compound  symmetry  case  method  result
A-type La2O3  -  -4.5% biaxial strain in the (11-20) plane  PBE  elastic strain energy 32.92 meV/atom; avg. in-plane stress (+ = tension) -7.192 GPa
Mg2Pb  Fm-3m, no. 225  +2% uniaxial strain along [110], other dimensions held  PET-OMat-S (machine-learned potential)  elastic strain energy 2.178 meV/atom; σ (uniaxial, tension positive) 1.273 GPa